PbSiO4 [#82] by DFT-r2SCAN => bulk modulus K 20 GPa
ScNbP [Pnma] by DFT-r2SCAN => bulk modulus K 148 GPa
Ta3Cu [#123] by DFT-r2SCAN => bulk modulus K 195 GPa
Ag5SbS4 [#9] by r2SCAN+rVV10 => bulk modulus K 50 GPa
CaAs2O6 [#193] by DFT-r2SCAN => bulk modulus K 133 GPa
Sr4In3Ge [Pmm2] by DFT-r2SCAN => bulk modulus K 32 GPa
FeCo5Ga2 [R-3m] by DFT-r2SCAN => bulk modulus K 188 GPa
CoIn [P6/mmm] by DFT-PBEsol => bulk modulus K 120 GPa
hexagonal yttrium oxysulphide [#164] by DFT-r2SCAN => bulk modulus K 127 GPa
FeCo3Al2 [#164] by r2SCAN+rVV10 => bulk modulus K 198 GPa
BaLa3Te4 [#166] by r2SCAN+rVV10 => bulk modulus K 52 GPa
Y3Si5ON9 [Pbcm] by DFT-r2SCAN => bulk modulus K 185 GPa